First-principles data

formula  case  functional  remark  ionization potential [eV]
TlGaSSe  two-dimensional (2D) nanosheet  MS2  doubtful  5.49
ordered HfTe0.5Se0.5S  two-dimensional (2D) nanosheet, biaxial strain ε_∥ = +0.5%  LDA  doubtful  5.78
aluminum monosulfide  two-dimensional (2D) nanosheet  r²SCAN  -  5.58
Mo3WS8  sheet, +1.6% biaxial strain in its plane  HSE06@PBE  -  5.98
WS2  sheet, +1% biaxial strain in its plane  HSE  -  6.26
ordered GeSe0.5Te0.5  two-dimensional (2D) nanosheet, in-plane uniaxial ε = +2%, ⊥ shortest lattice translation  LDA+SOC  -  4.49
ScGe2SbS5  sheet, +1.5% biaxial strain in its plane  PBEsol+SOC  doubtful  6.50
molybdenum disulfide  two-dimensional (2D) nanosheet  RPBE  -  5.85